Compound; Case; Method; Remark; Defect formation energy at the electrode Fermi level, referenced to H2 molecules [eV]
H interstitial in a TiN(001)/monoclinic HfO2(010)/TiN(001) stack containing 3.7 additional O per nm²; in m-HfO2, 4.5 Å from the electrode surface plane at interface 1, areal density 9.4×10¹³ cm⁻²; r²SCAN; "one site in one model; only one void was searched; not checked against measurements"; 0.56